DFT results

surface step Hf(N(CH3)2)4(NH3)* → Hf(N(CH3)2)4* + NH3*, HfN(100), Hf/N termination by RPBE//rev-vdW-DF2 (remark: this method puts whole depositions too far uphill) -> reaction energy (each species adsorbed separately) -1.00 eV
rutile O2Sn (P4_2/mnm), Ga-Ta pair (Ga_Sn–Ta_Sn), charge +1, spin 1/2, about Cs symmetry, nucleus: Sn with 6 O at 2.00 to 2.19 Å, 2.19 Å from the atom with the most spin by PBEsol on HSE06 geometries -> net spin on the atom (in its Voronoi cell) -0.005 electrons
zircon-type HfO4Si, Ti-Y pair (Ti_Hf–Y_Hf), charge 0, spin 1/2, about C1 symmetry, nucleus: Si with 4 O at 1.58 to 1.67 Å, 1.67 Å from the atom with the most spin by PBEsol on HSE06 geometries -> net spin on the atom (in its Voronoi cell) -0.003 electrons
manganese replacing nickel at a Σ9 (221)/[1-10] symmetrical tilt grain boundary in NiAl with the CsCl structure, 1.35 solute atoms per nm² by PBEsol + Landauer transport (remark: the same calculation in r2SCAN missed its lab check on pure metals' clean boundaries; a lower structure may exist; what a magnetic solute adds depends strongly on the functional; may not be converged) -> specific resistance added to the clean boundary's 0.010 fΩ m², specific resistance 1.07 fΩ m², mean electron reflection probability 53.2 %, Landauer conductance per area 0.4980 ×10¹⁵ S/m²